the reaction Al(CH3)2Cl2* → Al(CH3)Cl2* + CH3* on Al-terminated θ-CuAl2(001) | optB88-vdW//rev-vdW-DF2 (remark: this method puts whole depositions too far uphill) | reaction energy at infinite separation of the adsorbed species: -0.21 eV
SiMe2(NMe2)2 adsorbed on bare Mo(110), coverage 0.89 per nm², reacted: split into SiC5H15N2 (on Mo) and CH3 (on Mo), 1 Si-C bond opened | rev-vdW-DF2 (remark: the same calculation in r2SCAN+rVV10 missed its lab check; other products may be lower) | energy change on reactive adsorption of the gas-phase molecule (negative if exothermic): -1.91 eV